Relaxed structures from a DFT study of a neutral Sb atom on Ge's site in clean Ge(001)-2×1

They can include metastable forms and reference structures, such as a clean host or a free molecule. Learned potentials proposed many of the starting structures, and made any amorphous part.

A slab (Ge111H16Sb, net moment 1 μB), relaxed in r2SCAN+rVV10 with the first 32 atoms held:
128
Lattice="11.3144 0 0 0 11.3144 0 0 0 32.5" pbc="T T F"
H 3.415 0.586 6
H 9.072 0.586 6
H 5.071 2.242 6
H 10.728 2.242 6
H 0.586 3.415 6
H 6.244 3.415 6
H 2.242 5.071 6
H 7.899 5.071 6
H 3.415 6.244 6
H 9.072 6.244 6
H 5.071 7.899 6
H 10.728 7.899 6
H 0.586 9.072 6
H 6.244 9.072 6
H 2.242 10.728 6
H 7.899 10.728 6
Ge 4.243 1.414 7
Ge 9.9 1.414 7
Ge 1.414 4.243 7
Ge 7.072 4.243 7
Ge 4.243 7.072 7
Ge 9.9 7.072 7
Ge 1.414 9.9 7
Ge 7.072 9.9 7
Ge 0 0 8.414
Ge 5.657 0 8.414
Ge 2.829 2.829 8.414
Ge 8.486 2.829 8.414
Ge 0 5.657 8.414
Ge 5.657 5.657 8.414
Ge 2.829 8.486 8.414
Ge 8.486 8.486 8.414
Ge 1.414 1.414 9.817
Ge 7.071 1.414 9.825
Ge 4.243 4.243 9.825
Ge 9.9 4.243 9.818
Ge 1.414 7.071 9.825
Ge 7.072 7.072 9.816
Ge 4.243 9.9 9.818
Ge 9.9 9.9 9.825
Ge 2.828 0.001 11.225
Ge 8.486 0 11.239
Ge 0.001 2.828 11.225
Ge 5.656 2.828 11.24
Ge 2.828 5.656 11.24
Ge 8.485 5.658 11.223
Ge 0 8.486 11.239
Ge 5.658 8.485 11.223
Ge 4.235 1.408 12.646
Ge 9.907 1.42 12.644
Ge 1.408 4.235 12.646
Ge 7.076 4.251 12.643
Ge 4.251 7.076 12.643
Ge 9.893 7.065 12.643
Ge 1.42 9.907 12.644
Ge 7.065 9.893 12.643
Ge 0.006 0.006 14.059
Ge 2.816 2.816 14.062
Ge 8.498 2.844 14.052
Ge 11.305 5.649 14.056
Ge 5.661 5.661 14.06
Ge 2.844 8.498 14.052
Ge 8.475 8.475 14.057
Ge 5.649 11.305 14.056
Ge 7.073 1.422 15.432
Ge 1.422 7.073 15.432
Ge 9.897 9.897 15.447
Ge 1.41 1.41 15.502
Ge 4.238 4.238 15.452
Ge 9.903 4.243 15.499
Ge 7.068 7.068 15.494
Ge 4.243 9.903 15.499
Ge 8.485 0.013 16.837
Ge 5.655 2.817 16.848
Ge 2.817 5.655 16.848
Ge 0.013 8.485 16.837
Ge 11.313 2.828 16.927
Ge 8.481 5.656 16.92
Ge 5.656 8.481 16.92
Ge 2.828 11.313 16.927
Ge 4.268 1.438 18.31
Ge 9.866 1.391 18.304
Ge 7.055 4.195 18.296
Ge 1.437 4.268 18.31
Ge 4.195 7.054 18.296
Ge 9.956 7.078 18.282
Ge 1.391 9.866 18.304
Ge 7.078 9.956 18.282
Ge 8.632 8.632 19.629
Ge 5.676 0.029 19.739
Ge 8.428 2.767 19.738
Ge 2.884 2.884 19.724
Ge 5.546 5.546 19.673
Ge 0.028 5.676 19.739
Ge 2.767 8.428 19.738
Ge 11.298 11.298 19.708
Ge 1.433 1.433 21.009
Ge 9.898 4.201 21.038
Ge 4.201 9.898 21.038
Sb 7.107 7.106 21.081
Ge 7.036 1.406 21.267
Ge 4.233 4.233 21.3
Ge 1.406 7.036 21.267
Ge 9.94 9.941 21.257
Ge 2.802 0.015 22.415
Ge 0.015 2.802 22.415
Ge 8.544 5.494 22.59
Ge 5.495 8.544 22.589
Ge 8.484 0.006 22.699
Ge 0.006 8.484 22.699
Ge 5.674 2.835 22.76
Ge 2.835 5.674 22.759
Ge 4.06 1.434 24.018
Ge 9.872 1.569 24.026
Ge 1.435 4.06 24.018
Ge 1.569 9.872 24.027
Ge 9.822 7.067 24.092
Ge 7.068 9.821 24.092
Ge 7.084 4.326 24.156
Ge 4.326 7.084 24.155
Ge 0.694 0.693 24.815
Ge 10.606 4.896 24.838
Ge 4.897 10.605 24.838
Ge 7.784 7.783 25.282
Ge 2.38 2.379 25.641
Ge 8.878 3.259 25.597
Ge 3.259 8.878 25.597
Ge 5.983 5.984 25.69

A slab (Ge111H16Sb, net moment 1 μB), relaxed in r2SCAN+rVV10 with the first 32 atoms held:
128
Lattice="11.3144 0 0 0 11.3144 0 0 0 32.5" pbc="T T F"
H 3.415 0.586 6
H 9.072 0.586 6
H 5.071 2.242 6
H 10.728 2.242 6
H 0.586 3.415 6
H 6.244 3.415 6
H 2.242 5.071 6
H 7.899 5.071 6
H 3.415 6.244 6
H 9.072 6.244 6
H 5.071 7.899 6
H 10.728 7.899 6
H 0.586 9.072 6
H 6.244 9.072 6
H 2.242 10.728 6
H 7.899 10.728 6
Ge 4.243 1.414 7
Ge 9.9 1.414 7
Ge 1.414 4.243 7
Ge 7.072 4.243 7
Ge 4.243 7.072 7
Ge 9.9 7.072 7
Ge 1.414 9.9 7
Ge 7.072 9.9 7
Ge 0 0 8.414
Ge 5.657 0 8.414
Ge 2.829 2.829 8.414
Ge 8.486 2.829 8.414
Ge 0 5.657 8.414
Ge 5.657 5.657 8.414
Ge 2.829 8.486 8.414
Ge 8.486 8.486 8.414
Ge 1.415 1.414 9.818
Ge 7.071 1.415 9.824
Ge 4.244 4.243 9.824
Ge 9.899 4.243 9.817
Ge 1.414 7.072 9.825
Ge 7.072 7.071 9.817
Ge 4.242 9.9 9.818
Ge 9.901 9.9 9.825
Ge 8.486 0.003 11.236
Ge 5.655 2.826 11.24
Ge 11.311 2.827 11.223
Ge 2.831 5.658 11.237
Ge 8.487 5.659 11.226
Ge 0.001 8.487 11.242
Ge 5.656 8.482 11.223
Ge 2.827 11.313 11.228
Ge 4.235 1.407 12.649
Ge 9.908 1.417 12.647
Ge 1.408 4.237 12.636
Ge 7.076 4.249 12.642
Ge 4.246 7.079 12.648
Ge 9.896 7.066 12.648
Ge 7.065 9.895 12.635
Ge 1.419 9.905 12.651
Ge 0.005 0.005 14.067
Ge 2.803 2.813 14.055
Ge 8.495 2.841 14.054
Ge 0.008 5.655 14.055
Ge 5.663 5.661 14.056
Ge 2.839 8.496 14.066
Ge 8.478 8.488 14.051
Ge 5.646 11.294 14.054
Ge 7.09 1.391 15.431
Ge 4.211 4.256 15.435
Ge 1.409 1.407 15.51
Ge 9.931 4.228 15.483
Ge 1.421 7.076 15.459
Ge 7.051 7.097 15.482
Ge 4.242 9.901 15.51
Ge 9.898 9.897 15.458
Ge 5.562 2.733 16.78
Ge 8.579 5.751 16.846
Ge 0.008 2.827 16.945
Ge 2.82 5.657 16.877
Ge 0.009 8.493 16.864
Ge 5.654 8.491 16.945
Ge 2.819 11.304 16.94
Ge 8.481 11.304 16.869
Ge 4.242 1.413 18.349
Ge 9.894 1.361 18.31
Sb 7.041 4.221 18.345
Ge 1.44 4.267 18.331
Ge 4.192 7.068 18.323
Ge 9.957 7.12 18.344
Ge 1.39 9.868 18.328
Ge 7.091 9.927 18.327
Ge 8.531 8.541 19.739
Ge 11.299 11.28 19.746
Ge 5.675 0.011 19.757
Ge 2.882 2.892 19.753
Ge 0.031 5.674 19.755
Ge 2.766 8.44 19.762
Ge 8.533 2.674 19.862
Ge 5.534 5.741 19.881
Ge 1.429 1.436 21.043
Ge 9.894 4.254 21.105
Ge 7.11 7.133 21.112
Ge 4.227 9.872 21.078
Ge 7.018 1.371 21.319
Ge 4.226 4.24 21.341
Ge 1.406 7.036 21.287
Ge 9.913 9.909 21.264
Ge 2.813 0.004 22.438
Ge 0.015 2.821 22.459
Ge 8.427 5.616 22.492
Ge 5.61 8.46 22.505
Ge 11.312 8.482 22.715
Ge 8.491 11.296 22.736
Ge 5.68 2.847 22.791
Ge 2.834 5.685 22.798
Ge 4.074 1.423 24.041
Ge 9.793 7.038 24.044
Ge 1.571 9.862 24.044
Ge 9.869 1.568 24.051
Ge 1.441 4.071 24.071
Ge 7.116 4.357 24.131
Ge 4.359 7.119 24.129
Ge 7.058 9.783 24.079
Ge 0.694 0.685 24.831
Ge 10.586 4.884 24.838
Ge 4.898 10.579 24.838
Ge 7.798 7.775 25.3
Ge 8.855 3.26 25.611
Ge 3.263 8.858 25.612
Ge 2.388 2.363 25.664
Ge 5.985 5.985 25.678

A slab (Ge111H16Sb, net moment 1 μB), relaxed in r2SCAN+rVV10 with the first 32 atoms held:
128
Lattice="11.3144 0 0 0 11.3144 0 0 0 32.5" pbc="T T F"
H 3.415 0.586 6
H 9.072 0.586 6
H 5.071 2.242 6
H 10.728 2.242 6
H 0.586 3.415 6
H 6.244 3.415 6
H 2.242 5.071 6
H 7.899 5.071 6
H 3.415 6.244 6
H 9.072 6.244 6
H 5.071 7.899 6
H 10.728 7.899 6
H 0.586 9.072 6
H 6.244 9.072 6
H 2.242 10.728 6
H 7.899 10.728 6
Ge 4.243 1.414 7
Ge 9.9 1.414 7
Ge 1.414 4.243 7
Ge 7.072 4.243 7
Ge 4.243 7.072 7
Ge 9.9 7.072 7
Ge 1.414 9.9 7
Ge 7.072 9.9 7
Ge 0 0 8.414
Ge 5.657 0 8.414
Ge 2.829 2.829 8.414
Ge 8.486 2.829 8.414
Ge 0 5.657 8.414
Ge 5.657 5.657 8.414
Ge 2.829 8.486 8.414
Ge 8.486 8.486 8.414
Ge 1.415 1.415 9.823
Ge 7.078 1.403 9.823
Ge 4.244 4.244 9.825
Ge 9.911 4.236 9.816
Ge 1.403 7.078 9.823
Ge 7.07 7.07 9.817
Ge 4.236 9.911 9.816
Ge 9.9 9.9 9.83
Ge 2.825 0.002 11.239
Ge 0.002 2.825 11.239
Ge 5.641 2.801 11.228
Ge 2.801 5.641 11.228
Ge 8.515 5.674 11.214
Ge 5.674 8.515 11.214
Ge 8.49 -0.001 11.253
Ge -0.001 8.49 11.253
Ge 7.174 4.152 12.574
Ge 4.152 7.174 12.574
Ge 4.237 1.399 12.67
Ge 9.917 1.41 12.664
Ge 1.399 4.237 12.67
Ge 9.904 7.067 12.67
Ge 1.41 9.917 12.664
Ge 7.067 9.904 12.67
Ge 0.009 0.009 14.091
Ge 2.792 2.792 14.075
Ge 8.525 2.81 14.108
Sb 5.668 5.668 14.096
Ge 11.308 5.652 14.091
Ge 2.81 8.525 14.108
Ge 8.507 8.507 14.076
Ge 5.652 11.308 14.091
Ge 1.404 1.404 15.544
Ge 7.074 1.407 15.489
Ge 9.913 4.246 15.539
Ge 1.407 7.074 15.488
Ge 4.246 9.912 15.539
Ge 9.912 9.912 15.494
Ge 4.143 4.143 15.591
Ge 7.175 7.175 15.643
Ge 8.491 0.003 16.903
Ge 5.677 2.801 16.931
Ge 2.801 5.677 16.931
Ge 0.003 8.491 16.903
Ge 2.831 0.005 16.974
Ge 0.005 2.831 16.974
Ge 8.519 5.642 17.004
Ge 5.642 8.519 17.004
Ge 4.264 1.435 18.375
Ge 9.875 1.397 18.356
Ge 7.042 4.224 18.37
Ge 1.435 4.264 18.375
Ge 4.224 7.042 18.369
Ge 9.946 7.103 18.374
Ge 1.397 9.875 18.355
Ge 7.103 9.945 18.374
Ge 5.69 0.042 19.79
Ge 8.448 2.795 19.78
Ge 2.883 2.883 19.792
Ge 5.629 5.629 19.793
Ge 0.042 5.689 19.79
Ge 2.795 8.448 19.779
Ge 8.523 8.523 19.778
Ge 11.295 11.295 19.767
Ge 1.427 1.428 21.09
Ge 9.892 4.252 21.09
Ge 7.081 7.081 21.107
Ge 4.252 9.892 21.089
Ge 7.052 1.433 21.304
Ge 4.257 4.257 21.329
Ge 1.433 7.052 21.304
Ge 9.912 9.911 21.274
Ge 2.84 0.001 22.468
Ge 0.002 2.84 22.47
Ge 8.449 5.616 22.494
Ge 5.616 8.449 22.493
Ge 8.514 0.028 22.718
Ge 0.028 8.513 22.718
Ge 5.687 2.858 22.801
Ge 2.858 5.687 22.801
Ge 9.876 7.014 24.036
Ge 7.016 9.875 24.035
Ge 4.097 1.427 24.056
Ge 9.868 1.595 24.076
Ge 1.426 4.098 24.057
Ge 7.167 4.332 24.14
Ge 4.332 7.167 24.139
Ge 1.593 9.869 24.075
Ge 0.701 0.703 24.804
Ge 7.717 7.715 24.917
Ge 10.624 4.906 24.976
Ge 4.903 10.621 24.965
Ge 2.377 2.378 25.622
Ge 6.026 6.027 25.612
Ge 8.854 3.252 25.688
Ge 3.251 8.854 25.686
